DFT (PBE) run on magnesium cadmium selenide MgCd2Se3 [P3m1, no. 156], substitutional S impurity at the Se site (S_{Se}) (next to 4 Cd), on 1 of 12 sublattice sites finished: a = 4.324 Å, c-axis lattice parameter = 10.56 Å, mean dopant-site bond length (CN = 4) = 2.585 Å, ΔV_atom/V_atom = -1.127 %
revPBE run on GaSb (gallium antimonide), (110) thin film, thickness t ≈ 9 Å finished: theoretical electronic band gap = 0.61 eV
DFT (PBEsol) run on aluminum gallium arsenide AlGa3As4 [Pm-3m, no. 221] finished: D_calc = 6.010 g cm⁻³, average nearest-neighbour interatomic distance = 2.645 Å, a = 5.290 Å, average distance between Al and its 6 nearest neighbours = 2.645 Å, average distance between Ga and its 6 nearest neighbours = 2.645 Å
DFT (PBEsol) run on Ta2GeSi3 (010) [Amm2, no. 38], t_film = 9.3 Å finished: average nearest-neighbour interatomic distance = 2.638 Å, slab thickness between the outermost nuclei = 7.424 Å, minimum interatomic distance = 2.588 Å
PET-MAD-S 1.6 (machine-learned potential) run on LiAg2Ga intermetallic [Fm-3m, no. 225], neutral antisite Ag on the Li sublattice (Ag_{Li}), 32-atom supercell, referenced to the pure elements finished: E_f = 1.05 eV
DFT-LDA run on skippenite (Bi2Se2Te), 2D form, 2-layer-thick film finished: valence band maximum below the vacuum level = 5.72 eV
HSEsol run on BiSbSe2I2 [P21/m], sheet, 1 layer finished: electron affinity χ = 4.53 eV
PET-OMat-S (machine-learned potential) run on GaAl3P2Sb2 [P-4m2], C substituting for P, 1 in 8 finished: substitutional energy = 2.06 eV
PBE0@PBE run on Ge2Si3 (001) [C2/m, no. 12], H-terminated 10.6 Å slab finished: electron affinity χ = 3.03 eV
DFT (PBEsol) run on cobalt nickel silicide CoNi2Si6 [Immm, no. 71], (001) face, t_film = 5.7 Å finished: average nearest-neighbour interatomic distance = 2.297 Å, slab thickness between the outermost nuclei = 3.795 Å, minimum interatomic distance = 2.290 Å
DFT-LDA run on Ti2CN [P4/mmm, no. 123] finished: electronic density of states near the Fermi level (within about 0.4 eV) = 0.317 states/eV per atom
PBE+D3(BJ) run on Ga8Se5S3 [P3m1], Zn substituting for Ga (site 7 of 8), 1 in 24 finished: substitutional energy = 0.81 eV